First-principles data

Task: estimate the r²SCAN result for HfTiSi2 in Pmn21 (remark: doubtful: it includes the strain energy of another functional's geometry).
Answer: energy of formation -0.82 eV/atom

Q: What does PBE give for half-Heusler MnPtSb (remark: doubtful: it includes the strain energy of another functional's geometry)?
A: The energy of formation is -0.34 eV/atom.